1. NbIr2 (space group C2/m): DFT (r2SCAN) mean density of states in a window of roughly ±0.2 eV centred on EF 0.848 states/eV per atom, Hill-averaged shear modulus GH 114.3 GPa, aggregate Young's modulus Y (VRH) 302.9 GPa, VRH Poisson's ratio 0.325, aggregate compressional wave velocity VP 5.059 km/s, polycrystalline transverse sound velocity 2.576 km/s
2. Ru2Nb2C3 (space group C2/m), +2% isotropic strain within the (010) plane: DFT (LDA) mean density of states in a window of roughly ±0.2 eV centred on EF 0.410 states/eV per atom